At the PBEsol level, rocksalt molybdenum monocarbide (external pressure of 3 GPa) shows a cell length a of 4.317 Å, a density ρ of 8.911 g/cm3, a mean nearest-neighbor separation of 2.159 Å and an avg. NN distance at the Mo site (6 neighbors) of 2.159 Å. When MoC (face-centred cubic, Fm-3m) at ambient pressure is measured, a = 4.28 Å (quenched from Mo-C melt, alongside Mo2C). When MoC (fcc, Fm-3m) at ambient pressure is measured, the density is 9.15 g/cm³. According to PET-OMat-S+D3(BJ) (machine-learned potential), Sr3SSe2 (space group P-6m2, hexagonal) has a formation energy of -2.12 eV/atom.